First-principles data

ruthenium monosilicide (RuSi) (Pm$\bar{3}$m), free-standing 1.44 nm thick (110) film, 7-layer slab at 300 K, current in the [001] direction by DFT (r2SCAN) (remark: not checked against measurements) => ballistic conductance per width 12.6 G₀/nm, ballistic conductance per cross-sectional area 0.679 ×10¹⁵ S/m², ratio to the bulk's ballistic conductance per area 1.57, ratio to the bulk's conductivity (at the same constant relaxation time) 1.12
surface step Mo((CH$_{3}$)$_{3}$CN)(N(CH$_{3}$)$_{2}$)2* → Mo(N(CH$_{3}$)$_{2}$)2* + (CH$_{3}$)$_{3}$CN* on the Si-terminated Mo$_{5}$Si$_{3}$(110) surface by harmonic transition-state theory on rev-vdW-DF2 (remark: this method missed its lab check on barriers; no saddle was found on the path) => log10 of the forward rate constant in s⁻¹ (200 °C) 9.5, log10 of the forward rate constant in s⁻¹ (300 °C) 10.2, log10 of the forward rate constant in s⁻¹ (400 °C) 10.8, log10 of the backward rate constant in s⁻¹ (300 °C, per site at unit coverages) 0.9
Cl-precovered Ru(0001) (5.9 Cl per nm²) with adsorbed C$_{2}$H$_{5}$, slab cell with a surface area of 1.02 nm² by rev-vdW-DF2 (remark: this method missed its lab check on clean surfaces) => formation energy (against CH4(g) and H2(g)) 1.12 eV, change in adsorption energy from the clean surface (positive if weaker) 0.38 eV
monoclinic HfO2 (P21/c), N on O's site next to Ti on Hf's site, charge -1, on the O site with 4 Hf at 2.14 to 2.25 Å, atom: N with 1 Ti at 1.94 Å and 3 Hf at 2.16 to 2.25 Å, part of the defect by DFT (r2SCAN) => Bader charge of N (ground state) -1.59 e